When CuNi$_2$Pd$_3$ (space group P4/mmm) is calculated with r²SCAN, the average volume of nickel atoms by Bader partitioning is 10.8 Å³, the average volume of palladium atoms by Bader partitioning is 15.2 Å³ and the average volume of copper atoms by Bader partitioning is 11.1 Å³.

When Ag$_2$Br$_7$Fr$_3$ (space group I4/mmm) is calculated with r2SCAN+rVV10, the average volume of francium atoms by Bader partitioning is 41.9 Å³, the average volume of silver atoms by Bader partitioning is 17.2 Å³ and the average volume of bromine atoms by Bader partitioning is 35.5 Å³.

When Ba$_2$GePt (space group R3m) is calculated with r2SCAN+rVV10, the average volume of barium atoms by Bader partitioning is 48.4 Å³, the average volume of platinum atoms by Bader partitioning is 29.9 Å³ and the average volume of germanium atoms by Bader partitioning is 26.0 Å³.

We ran r²SCAN on Zr6RhGe2 (space group P-62m) and found that its average volume of zirconium atoms by Bader partitioning is 17.4 Å³, its average volume of rhodium atoms by Bader partitioning is 25.5 Å³ and its average volume of germanium atoms by Bader partitioning is 25.7 Å³.

We ran r2SCAN+rVV10 on C$_7$H$_{12}$ClCuN$_5$O$_6$ (space group P-1) and found that its average volume of copper atoms by Bader partitioning is 10.2 Å³, its average volume of carbon atoms by Bader partitioning is 6.9 Å³, its average volume of oxygen atoms by Bader partitioning is 16.2 Å³, its average volume of nitrogen atoms by Bader partitioning is 13.0 Å³, its average volume of hydrogen atoms by Bader partitioning is 3.9 Å³ and its average volume of chlorine atoms by Bader partitioning is 29.6 Å³.

When AlCaCuGe$_2$ (space group I-4m2) is calculated with r²SCAN, the average volume of calcium atoms by Bader partitioning is 14.0 Å³, the average volume of copper atoms by Bader partitioning is 16.0 Å³, the average volume of aluminum atoms by Bader partitioning is 8.5 Å³ and the average volume of germanium atoms by Bader partitioning is 26.9 Å³.

We ran r2SCAN+rVV10 on HKSe (space group P2$_1$/m) and found that its average volume of potassium atoms by Bader partitioning is 22.3 Å³, its average volume of hydrogen atoms by Bader partitioning is 8.3 Å³ and its average volume of selenium atoms by Bader partitioning is 44.0 Å³.

We ran r²SCAN on AlN$_2$Sc (space group Pmc2$_1$) and found that its average volume of scandium atoms by Bader partitioning is 9.5 Å³, its average volume of aluminum atoms by Bader partitioning is 4.0 Å³ and its average volume of nitrogen atoms by Bader partitioning is 17.5 Å³.

We ran r²SCAN on Rb2AlH5 (space group P4/mmm) and found that its average volume of rubidium atoms by Bader partitioning is 27.2 Å³, its average volume of aluminum atoms by Bader partitioning is 4.8 Å³ and its average volume of hydrogen atoms by Bader partitioning is 13.4 Å³.

We ran r²SCAN on Au$_4$LaMgSn$_2$ (space group R-3m) and found that its average volume of lanthanum atoms by Bader partitioning is 21.9 Å³, its average volume of magnesium atoms by Bader partitioning is 5.7 Å³, its average volume of gold atoms by Bader partitioning is 25.7 Å³ and its average volume of tin atoms by Bader partitioning is 21.4 Å³.

When AgLiS (space group Fddd) is calculated with r²SCAN, the average volume of lithium atoms by Bader partitioning is 3.7 Å³, the average volume of silver atoms by Bader partitioning is 23.0 Å³ and the average volume of sulfur atoms by Bader partitioning is 29.8 Å³.

We ran r²SCAN on AuHf$_2$N (space group Cmcm) and found that its average volume of hafnium atoms by Bader partitioning is 13.5 Å³, its average volume of gold atoms by Bader partitioning is 23.2 Å³ and its average volume of nitrogen atoms by Bader partitioning is 11.8 Å³.

When Co2Rh5Pt2 (space group C2/m) is calculated with r²SCAN, the average volume of cobalt atoms by Bader partitioning is 10.1 Å³, the average volume of rhodium atoms by Bader partitioning is 14.0 Å³ and the average volume of platinum atoms by Bader partitioning is 16.4 Å³.

When Sr2Zn3In4Al (space group P-4m2) is calculated with r²SCAN, the average volume of strontium atoms by Bader partitioning is 20.6 Å³, the average volume of zinc atoms by Bader partitioning is 21.5 Å³, the average volume of indium atoms by Bader partitioning is 29.0 Å³ and the average volume of aluminum atoms by Bader partitioning is 18.5 Å³.

We ran r2SCAN+rVV10 on Nb$_5$Te$_8$ (space group P312) and found that its average volume of niobium atoms by Bader partitioning is 16.4 Å³ and its average volume of tellurium atoms by Bader partitioning is 31.7 Å³.

We ran r²SCAN on Ni$_{20}$P$_6$Zn$_3$ (space group Fm-3m) and found that its average volume of nickel atoms by Bader partitioning is 11.0 Å³, its average volume of zinc atoms by Bader partitioning is 12.0 Å³ and its average volume of phosphorus atoms by Bader partitioning is 11.8 Å³.

When Mn$_2$NiO$_4$ (space group Fdd2) is calculated with r2SCAN+U, the average volume of nickel atoms by Bader partitioning is 10.9 Å³, the average volume of manganese atoms by Bader partitioning is 7.9 Å³ and the average volume of oxygen atoms by Bader partitioning is 12.2 Å³.

We ran r2SCAN+rVV10 on Br$_6$InPaTl (space group P-31c) and found that its average volume of thallium atoms by Bader partitioning is 33.7 Å³, its average volume of indium atoms by Bader partitioning is 32.0 Å³, its average volume of protactinium atoms by Bader partitioning is 20.9 Å³ and its average volume of bromine atoms by Bader partitioning is 41.7 Å³.

We ran r²SCAN on Mn$_6$Si$_6$Y (space group P6/mmm) and found that its average volume of yttrium atoms by Bader partitioning is 13.2 Å³, its average volume of manganese atoms by Bader partitioning is 11.4 Å³ and its average volume of silicon atoms by Bader partitioning is 15.5 Å³.

When Ir$_8$SrY$_3$ (space group R3m) is calculated with r²SCAN, the average volume of strontium atoms by Bader partitioning is 15.2 Å³, the average volume of yttrium atoms by Bader partitioning is 14.1 Å³ and the average volume of iridium atoms by Bader partitioning is 20.0 Å³.

When CsF$_6$ScV (space group Imma) is calculated with r2SCAN+U, the average volume of cesium atoms by Bader partitioning is 40.2 Å³, the average volume of scandium atoms by Bader partitioning is 8.0 Å³, the average volume of vanadium atoms by Bader partitioning is 10.4 Å³ and the average volume of fluorine atoms by Bader partitioning is 15.9 Å³.

We ran r2SCAN+rVV10 on C13H16Cl2N4O4S (space group P-1) and found that its average volume of carbon atoms by Bader partitioning is 8.4 Å³, its average volume of hydrogen atoms by Bader partitioning is 6.2 Å³, its average volume of oxygen atoms by Bader partitioning is 16.2 Å³, its average volume of nitrogen atoms by Bader partitioning is 12.5 Å³, its average volume of sulfur atoms by Bader partitioning is 4.3 Å³ and its average volume of chlorine atoms by Bader partitioning is 30.7 Å³.

When Au$_6$Mg$_5$Y (space group P2/m) is calculated with r²SCAN, the average volume of yttrium atoms by Bader partitioning is 14.2 Å³, the average volume of magnesium atoms by Bader partitioning is 5.9 Å³ and the average volume of gold atoms by Bader partitioning is 29.9 Å³.

We ran r²SCAN on Ge$_3$PdSr$_2$Zn$_4$ (space group P-4m2) and found that its average volume of strontium atoms by Bader partitioning is 18.7 Å³, its average volume of palladium atoms by Bader partitioning is 22.2 Å³, its average volume of zinc atoms by Bader partitioning is 16.4 Å³ and its average volume of germanium atoms by Bader partitioning is 24.6 Å³.

We ran r²SCAN on NOPPu$_2$ (space group P3m1) and found that its average volume of plutonium atoms by Bader partitioning is 17.5 Å³, its average volume of phosphorus atoms by Bader partitioning is 24.1 Å³, its average volume of oxygen atoms by Bader partitioning is 11.4 Å³ and its average volume of nitrogen atoms by Bader partitioning is 13.5 Å³.

When CrAm6Si2S14 (space group P3) is calculated with r²SCAN, the average volume of chromium atoms by Bader partitioning is 9.9 Å³, the average volume of americium atoms by Bader partitioning is 20.1 Å³, the average volume of silicon atoms by Bader partitioning is 5.4 Å³ and the average volume of sulfur atoms by Bader partitioning is 25.9 Å³.

We ran r²SCAN on YPd5Ag2 (space group I4/mmm) and found that its average volume of yttrium atoms by Bader partitioning is 13.1 Å³, its average volume of palladium atoms by Bader partitioning is 17.6 Å³ and its average volume of silver atoms by Bader partitioning is 15.9 Å³.

When Br$_2$HgTl$_2$ (space group P2$_1$/m) is calculated with r2SCAN+rVV10, the average volume of thallium atoms by Bader partitioning is 30.5 Å³, the average volume of mercury atoms by Bader partitioning is 34.7 Å³ and the average volume of bromine atoms by Bader partitioning is 35.2 Å³.

When FeGe$_2$IrMg$_2$ (space group Ibam) is calculated with r²SCAN, the average volume of magnesium atoms by Bader partitioning is 6.3 Å³, the average volume of iron atoms by Bader partitioning is 13.4 Å³, the average volume of iridium atoms by Bader partitioning is 22.2 Å³ and the average volume of germanium atoms by Bader partitioning is 25.9 Å³.

We ran r2SCAN+rVV10 on AlBa$_2$S$_5$Y (space group Cmc2$_1$) and found that its average volume of barium atoms by Bader partitioning is 25.9 Å³, its average volume of yttrium atoms by Bader partitioning is 14.5 Å³, its average volume of aluminum atoms by Bader partitioning is 5.5 Å³ and its average volume of sulfur atoms by Bader partitioning is 32.4 Å³.

We ran r²SCAN on AtCsO$_8$S$_2$ (space group C2/m) and found that its average volume of cesium atoms by Bader partitioning is 35.9 Å³, its average volume of sulfur atoms by Bader partitioning is 3.8 Å³, its average volume of astatine atoms by Bader partitioning is 28.8 Å³ and its average volume of oxygen atoms by Bader partitioning is 17.4 Å³.

We ran r²SCAN on MoCr3B4 (space group Imm2) and found that its average volume of molybdenum atoms by Bader partitioning is 12.2 Å³, its average volume of chromium atoms by Bader partitioning is 8.9 Å³ and its average volume of boron atoms by Bader partitioning is 8.1 Å³.